| crystal | space group | method | remark | ΔEf [eV per atom] | observed |
|---|---|---|---|---|---|
| Y2NS | R3m | r2SCAN+SOC | - | -2.07 | - |
| CdCoNiPb | F-43m | DFT-LDA | doubtful | 0.25 | - |
| Al2AsS3Sc2 | Imm2 | r2SCAN+rVV10 | - | -1.25 | - |
| As2In4NP | R3m | MS-B86bl | - | 0.04 | - |
| Al2Fe2InMn | I4/mmm | DFT (PBEsol) | - | -0.05 | - |
| Y2ZrP3 | I4/mmm | MACE-MPA-0 (machine-learned potential) | - | -1.53 | - |
| MgSc2Se4 | R3m | SCAN+rVV10 | - | -1.63 | - |
| Mo2Nb | Cmme | PET-OMat-S (machine-learned potential) | - | -0.03 | - |
| SrPbCu2As2 | P-3m1 | DFT-LDA | - | -0.42 | - |
| AgBaGe2Si | I4mm | HSE06 hybrid DFT | doubtful: it includes the strain energy of another functional's geometry | -0.28 | - |
| GeK6PbSe6 | Cm | r2SCAN meta-GGA | - | -1.12 | - |
| As4GaIn3 | Amm2 | DFT-LDA | doubtful: it includes the strain energy of another functional's geometry | -0.21 | - |
| CoNiSi2Zr | I-4m2 | AM05 | - | -0.90 | - |
| HfLi2 | P6/mmm | DFT (PBEsol) | - | 0.38 | - |
| Ca2CdPt2 | Immm | HSE06 hybrid DFT | - | -0.88 | - |
| Ca6STeSe4 | C2/m | AM05 | doubtful: it includes the strain energy of another functional's geometry | -1.93 | - |
| CrF6Pb | R-3 | MS-B86bl | doubtful: it includes the strain energy of another functional's geometry | -2.26 | - |
| Br2Cl4HfK2 | I4/m | r2SCAN+D3(BJ)-ATM | - | -2.22 | - |
| Ta2V2CN3 | Pmm2 | vdW-DF-cx | doubtful: it includes the strain energy of another functional's geometry | -0.95 | - |
| HfMn2Ti8Zr | P-1 | PET-OMat-S (machine-learned potential) | - | -0.09 | - |
| Lu2O2Te | P-3m1 | MACE-MPA-0 (machine-learned potential) | - | -3.02 | - |
| GaInN4Sc2 | R3m | optB88-vdW | doubtful: it includes the strain energy of another functional's geometry | -1.05 | - |
| O2Sc3Se2 | C2/m | r2SCAN+D3(BJ) | - | -2.62 | - |
| Sr3MgAg2 | P4/mmm | r2SCAN+SOC | - | -0.16 | - |
| In5P4Sb | I-4m2 | PBEsol+D3(BJ) | - | -0.09 | - |
| Pt3Si | C2/m | PET-MAD-S 1.6 (machine-learned potential) | - | -0.52 | Pt3Si (phase not stated): formation enthalpy = -211 kJ/mol (298 K) |
| Al2AsGaIn2P4 | Imm2 | BEEF-vdW | - | -0.41 | - |
| SiTaTi | Cmcm | MACE-MPA-0 (machine-learned potential) | - | -0.52 | - |
| GaInMg6Sr | P4mm | PBEsol+D3(BJ) | - | -0.18 | - |
| Re3S3SeTe2 | Cm | rVV10 | - | -0.15 | - |
| CdMn2Si | P4/mmm | DFT (PBEsol) | - | -0.03 | - |
| BaCdLi2Sb2 | C2/m | r2SCAN meta-GGA | - | -0.79 | - |